DFT results

| compound | space group | case | theory | remark | result |
|---|---|---|---|---|---|
| ordered PbS₀.₇₅Te₀.₂₅ | Amm2 | - | PBEsol | - | lattice parameter a 4.274 Å; b 12.09 Å; unit-cell edge length c 8.570 Å |
| HfTi₂GeO₈ | Pmm2 | fluorine incorporated on the oxygen sublattice (F_O) (site 6 of 8), 1-in-32 replacement | r²SCAN | - | lattice parameter a 3.795 Å; b 3.841 Å; unit-cell edge length c 9.797 Å; average nearest-neighbor distance at the 5-coordinate dopant site 2.272 Å; relative change in mean atomic volume 0.495 % |
| NbWCo₆ | P6̄m2 | palladium incorporated on the cobalt sublattice (Pd_Co) (site 1 of 2), 1-in-18 replacement | PBEsol | - | lattice parameter a 5.106 Å; unit-cell edge length c 4.096 Å; average nearest-neighbor distance at the 12-coordinate dopant site 2.576 Å; relative change in mean atomic volume 1.918 % |
| CaIrIn₂ | Cmcm | - | r²SCAN | - | lattice parameter a 4.254 Å; b 10.52 Å; unit-cell edge length c 8.033 Å; ρ 8.534 g/cc; average distance from each atom to its closest neighbor 2.820 Å; min. internuclear distance 2.765 Å |
| Ag6Al5 | Cm | - | r²SCAN | - | lattice parameter a 14.77 Å; b 2.916 Å; unit-cell edge length c 8.424 Å |
| CaRh₂Ge₂ | I4/mmm | - | r²SCAN | - | lattice parameter a 4.140 Å; unit-cell edge length c 10.41 Å |
| Y₃PbC | Pm3̄m | - | r²SCAN | - | lattice parameter a 4.910 Å |
| Ba2MgZn3Si4 | P-4m2 | - | r²SCAN | - | lattice parameter a 4.452 Å; unit-cell edge length c 10.78 Å |
| TaMoSi | P6̄2m | rhenium incorporated on the molybdenum sublattice (Re_Mo), 1-in-9 replacement | r²SCAN | - | lattice parameter a 6.900 Å; unit-cell edge length c 3.310 Å; average nearest-neighbor distance at the 4-coordinate dopant site 2.502 Å; relative change in mean atomic volume -0.433 % |
| ordered GaP₀.₆₂₅As₀.₃₇₅ | P1 | sulfur incorporated on the arsenic sublattice (S_As) (site 3 of 3), 1-in-6 replacement | r²SCAN | - | lattice parameter a 3.915 Å; b 8.725 Å; unit-cell edge length c 10.39 Å; average nearest-neighbor distance at the 4-coordinate dopant site 2.465 Å; relative change in mean atomic volume 0.227 % |
| hafnium trisulfide | P2₁/m | ruthenium incorporated on the sulfur sublattice (Ru_S) (site 2 of 3), Ru doping level: 8.33% | r2SCAN+rVV10 | - | lattice parameter a 5.194 Å; b 3.633 Å; unit-cell edge length c 8.860 Å; ⟨dNN⟩ at the dopant site 2.242 Å; relative change in mean atomic volume 1.935 % |
| CdZn₂S₂Te | Imm2 | phosphorus incorporated on the tellurium sublattice (P_Te), 1-in-5 replacement | r²SCAN | - | lattice parameter a 3.933 Å; b 12.35 Å; unit-cell edge length c 5.785 Å; average nearest-neighbor distance at the 4-coordinate dopant site 2.450 Å; relative change in mean atomic volume -2.588 % |
| L10 VRh | - | manganese incorporated on the vanadium sublattice (Mn_V), 1-in-16 replacement | r²SCAN | - | lattice parameter a 2.711 Å; unit-cell edge length c 3.629 Å; average nearest-neighbor distance at the 12-coordinate dopant site 2.598 Å; relative change in mean atomic volume -0.459 % |
| CrFeAs | P-62m | Ni substituting for Cr, 1 in 9 | PBEsol | not the ground state | lattice parameter a 5.942 Å; unit-cell edge length c 3.590 Å; average nearest-neighbor distance at the 15-coordinate dopant site 2.780 Å; relative change in mean atomic volume -0.032 % |
| rutile SnO2 | P42/mnm | Au substituting for Sn, 25% Au | r²SCAN | - | lattice parameter a 4.803 Å; unit-cell edge length c 3.196 Å |
| BaInAs | Pnma | phosphorus incorporated on the arsenic sublattice (P_As), P doping level: 25% | r²SCAN | - | lattice parameter a 7.886 Å; b 5.057 Å; unit-cell edge length c 9.568 Å; average nearest-neighbor distance at the 2-coordinate dopant site 2.680 Å; relative change in mean atomic volume -1.446 % |